First-principles data

| Compound | Symmetry | System | Functional | Remark | Result |
|---|---|---|---|---|---|
| polar orthorhombic (Pca21) HfO2 with Si on 3.12% of the cation sites | - | stress-free, one quasi-random Hf31SiO64 cell, uniform polarization reversal with oxygen crossing the cation planes, through Pbcm | HSE06 on r2SCAN+rVV10 geometries | - | computed VBM–CBM gap (at the transition state) 5.68 eV |
| the aqueous equilibrium [SiF3(OH)3]²⁻ + HF ⇌ [SiF4(OH)2]²⁻ + H2O | - | - | ωB97M-V/SMD//B3LYP-D4 with 12 explicit outer waters | not checked against measurements, and ωB97M-V/SMD's mean absolute error on binding constants is 1.8 log units | base-10 logarithm of the equilibrium constant at 25 °C 6.6; standard molar Gibbs energy of reaction at 25 °C -37.7 kJ mol⁻¹ |
| am-Ga₂O₃ | - | O atom (bonded to 4 Ga; 2.65 Å from the defect) at an O vacancy holding one H (charge -1; as H on metal; the missing O was bonded to 3 Ga; nearest metals Ga at 1.7 Å, Ga at 1.9 Å, Ga at 2.2 Å, Ga at 2.7 Å and Ga at 3.2 Å) | r2SCAN meta-GGA | such values missed their lab check; a learned potential made the glass; metals trap two of the electrons, and in HSE06 such forms are almost never as stable as charge +1 | C_Q (e²qQ/h) of ¹⁷O 3.13 MHz; asymmetry parameter η of the electric field gradient tensor 0.36 |
| Si2H6 adsorbed on Si(111), with one H on each top Si atom | - | coverage 0.87 per nm², intact | r2SCAN+rVV10 | some Bader basins are ill defined | q_ads (Bader, net) 0.00 e |
| the gas-phase dissociation ZrCp2Cl⁻ → ZrCpCl⁻ + Cp | - | - | ωB97M-V//ωB97X-D3(BJ) | not checked against measurements; a ground state's spin is unsure | dissociation energy (T = 0 K) 4.36 eV |
| MoO₂(C₂H₄)I* → MoO₂I* + C₂H₄* on Mo(110) | - | - | harmonic transition-state theory on r2SCAN+rVV10//rev-vdW-DF2 | the same calculation in rev-vdW-DF2 missed its lab check on barriers | lg(k_fwd/s⁻¹) at 200 °C 5.6; lg(k_fwd/s⁻¹) at 300 °C 6.9; lg(k_fwd/s⁻¹) at 400 °C 7.8 |
| single lithium atom on free-standing graphene with a four-atom vacancy centred on one C with its three neighbours, its 6 edge atoms each bonded to one H | - | - | RPBE on r2SCAN+rVV10 geometries | not checked against measurements | energy barrier for passing through the monolayer from the landing site 0.57 eV |
| S-site As in free-standing 1T-SnS₂ single layer | - | - | rev-vdW-DF2 | one charge is never the lowest in HSE06 (negative U); such values missed their lab check | (0/-) defect level above the top of the valence band 0.82 eV; (0/-) defect level below the bottom of the conduction band 0.67 eV; vacuum-referenced (0/-1) charge transition level -6.13 eV |
| amorphous ternary oxide containing indium and zinc in a mole ratio of 1 to 1 | - | O atom (neighbours Zn at 1.98 Å (which has 4 O), Zn at 2.02 Å (4 O), Zn at 2.13 Å (4 O), In at 2.15 Å (6 O); 2.47 Å from the defect) at interstitial H (charge 0; as H on metal; nearest metals Zn at 1.7 Å, In at 2.1 Å, Zn at 2.4 Å, Zn at 2.9 Å and In at 3.0 Å) | r2SCAN meta-GGA | a learned potential made the glass; the structure isn't a minimum in HSE06; this form is never the stable one in HSE06 | contact hyperfine parameter for O-17 -26.3 MHz; principal ¹⁷O hyperfine coupling constant of smallest magnitude -6.8 MHz; ¹⁷O hyperfine tensor eigenvalue of second-largest magnitude -6.9 MHz; ¹⁷O hyperfine principal value (largest in magnitude) -65.3 MHz |
| the reaction CH3NH2* → CH3NH* + H* on Si-terminated tetragonal WSi2(112) | - | - | harmonic transition-state theory on optB88-vdW//rev-vdW-DF2 | the same calculation in rev-vdW-DF2 missed its lab check on barriers | lg(k_fwd/s⁻¹) at 200 °C 5.1; lg(k_fwd/s⁻¹) at 300 °C 6.4; lg(k_fwd/s⁻¹) at 400 °C 7.4; log₁₀(k_−1/s⁻¹), reverse step, per site with θ = 1 for each reacting adsorbate, T = 300 °C -1.0; log10 of the reaction probability per incident gas molecule at 300 °C -0.2 |
| gaseous CuF(OH) | - | name: fluoro(hydroxo)copper | PBE0-D3(BJ)//ωB97X-D3(BJ) | not checked against measurements; a ground state's spin is unsure | IE_ad 11.07 eV |
| 3L MoSe₂ (AbA/BcB/AbA) | - | stacking written from the bottom layer up, anion sites capitalized | DFT-LDA | not checked against measurements | avg. ESP at layer 2 atoms minus avg. ESP at layer 1 atoms (bottom-up numbering) -49.5 mV; avg. ESP at layer 3 atoms minus avg. ESP at layer 2 atoms (bottom-up numbering) 49.5 mV |
| reaction IrF(g) → Ir(g) + F(g) | - | - | B2GP-PLYP-D3(BJ)//ωB97X-D3(BJ) | not checked against measurements; includes a large, rough spin-orbit shift | bond dissociation energy at 0 K 3.99 eV |
| Cl_S substitutional impurity in unsupported 2D penta-PdS₂ | - | - | HSE06 hybrid DFT | - | lowest-energy charge state for a mid-gap Fermi level 0.00 e; upper limit of the stable charge-state range 0.00 e; minimum stable charge state -1 e |
| GaAs | F-43m | As on Ga's site at the intrinsic stacking fault on (111), charge 0, relative to its site in the bulk | HSE06 on r2SCAN geometries (VASP) | not checked against measurements | site energy at 0.4 Å from the fault center toward the cation face (hexagonal stacking) -0.169 eV; site energy at 2.9 Å from the fault center toward the anion face (hexagonal stacking) -0.044 eV |
| clean Ru(0001) | - | reaction AlCl3 → AlCl2* + Cl* (dissociative adsorption), cell cross-section 1.01 nm² parallel to the surface | RPBE//r2SCAN+rVV10 | not checked against measurements | pre-reaction adsorption energy, negative when bound -1.10 eV; reaction energy relative to the separated reactants -1.24 eV; energy change from the separated reactants to the product, at the best site located -1.35 eV |
| clean Ir(111) | - | C atom (in C14H17Ru; bonded to H, 2 C and Ru; one of 4 alike) of reacted Ru(EtCp)2 (split into C14H17Ru (on Ir) and H (on Ir)), surface coverage 0.98 nm⁻² | r2SCAN ΔSCF on r2SCAN+rVV10 geometries | not checked against measurements; other products may be lower; a charge-transfer final state, so the main line may lie higher | shift in carbon 1s binding energy from that of carbon bonded to H, 2 C and Ru in gaseous bis(ethylcyclopentadienyl)ruthenium, 1.43, 1.43 and 2.18 Å from its non-hydrogen neighbors, once the adsorbate-free surface's work function is added 0.23 eV; final-state (screening) part of the C 1s shift (relative to C bonded to H, 2 C and Ru in gaseous Ru(EtCp)2, 1.43, 1.43 and 2.18 Å from its heavy neighbours, after adding the adsorbate-free surface's work function) -2.03 eV |
| first-order saddle point on the gas-phase potential energy surface for NH₃ + cyclo[OSiH₂OSiH₂OSiH₂] → NH₂SiH₂OSiH₂OSiH₂OH | - | singlet path; second reactant: a molecular model of a siloxane ring of three Si; surface modeled: silica | ωB97X-D3(BJ) | - | d(H–N) of the breaking bond 1.11 Å; Mayer bond index of the breaking H···N bond 0.76; d(Si–O) of the breaking bond 2.39 Å; Mayer bond index of the breaking Si···O bond 0.28; length of the developing hydrogen–oxygen bond 1.43 Å; Mayer bond order of the incipient H···O bond 0.23 |
| near-interfacial V_O in an amorphous Al₂O₃/In₃GaZn₂O₈ bilayer, both layers amorphous | - | at a depth of 2.0 Å in amorphous Al₂O₃ from interface 1, with 2 Al and 1 In nearest neighbors | HSE06 hybrid DFT | one site in one model | M_tot (spin) for charge state 0 0.00 Bohr magnetons; min. Al-In distance across vacancy (charge state 0) 3.32 Å |
| clean W(110) | - | reaction Hthd → thd* + H* (by O-H scission; Hthd = 2,2,6,6-tetramethyl-3,5-heptanedione (enol)), cell footprint 1.48 nm², gas pressure set to 10 Pa | transition-state theory on rev-vdW-DF2//r2SCAN+rVV10 | this method missed its lab check on sticking probabilities; with estimated vibrations | log10[k(250 °C)/s⁻¹] for the adsorbed precursor state reacting 5.3 |
| amorphous oxide with a metal composition of In:Ga:Zn = 5:1:6 | - | O atom (neighbours In at 2.20 Å (which has 5 O), In at 2.21 Å (5 O), In at 2.30 Å (5 O), In at 2.37 Å (5 O); 2.26 Å from the defect) at an O vacancy holding one H (charge +1; as H on metal; the missing O was bonded to 4 In; nearest metals In at 1.9 Å, In at 2.3 Å, In at 2.3 Å, In at 2.4 Å and In at 3.8 Å) | HSE06 ΔSCF on r2SCAN geometries | not checked against measurements; a learned potential made the glass; without the cell's charged background, about 0.2 eV higher per unit of positive charge | oxygen 1s core-level binding energy minus its mean value in the film without defects 0.27 eV |
| layered hexagonal (held flat) ZnO with In on 4.17% of the cation sites and compensating vacancies on 2.08% of the cation sites | - | stress-free, one quasi-random Zn45In2O48 cell | r2SCAN meta-GGA | not checked against measurements | lattice constant a 3.434 Å; lattice constant c 4.480 Å |
| Lu₃Cu₄Si₄ | Immm | relaxed using the r2SCAN functional, a the shortest axis and c the longest | HSE06 hybrid DFT | - | ρ₀λ product along a (constant mean free path approximation) 19.9 ×10⁻¹⁶ Ω m²; ρ₀λ product along b (constant mean free path approximation) 30.3 ×10⁻¹⁶ Ω m²; product of bulk resistivity and electron mean free path for current along c, with constant mean free path 45.7 ×10⁻¹⁶ Ω m²; ρλ (constant λ, from direction-averaged σ) 28.5 ×10⁻¹⁶ Ω m² |
| TiN(111) with a mixed O/OH termination (O:OH = 2:1) filling all sites of the next N layer | - | Cl atom (bonded to Mo; accepting an H bond from O; one of 3 alike) of intact adsorbed MoCl5, surface coverage 1.08 nm⁻² | r2SCAN on r2SCAN+rVV10 geometries | an idealized termination; may be in another magnetic state; a bond of the surface opens | atoms-in-molecules (AIM) charge on Cl in the ground state -0.53 e; Bader charge of Cl with the core hole (hole charge included) 0.04 e; core-hole-induced increase in the adsorbate's Bader electron count (overestimates CT) 0.80; full span of initial-state Cl 2p3/2 XPS shifts within the set of like atoms (highest − lowest) 0.14 eV |